{"compound": "Ni6PdPt2Fe3", "space_group": "Pmm2", "method": "SevenNet-0 (machine-learned potential)", "atomic volume [A^3/atom]": 12}